Within TASK, an O vacancy near the SiO2/Si(001) interface (model 3) (interface 1, depth 4.2 Å into a-SiO2, 2 silicon neighbors) (remark: one site in one model; one charge is only metastable; the same calculation in HSE06 missed its lab check) is found to have an E(+2/+1) − E_V, with E_V of Si of -1.06 eV, an E(+2/0) − E_V, with E_V of Si of -2.03 eV and an E(+1/0) − E_V, with E_V of Si of -3.01 eV.